formula & space group & theory & interband ε2 (0.5 eV) & interband ε2 (0.75 eV) & interband ε2 (1 eV) & interband ε2 (1.25 eV) & interband ε2 (1.5 eV) & interband ε2 (2 eV) \\
\hline
Er$_6$Ni$_2$Sn & Immm & DFT (r2SCAN) & 75 & 48 & 36 & 28 & 23 & 18 \\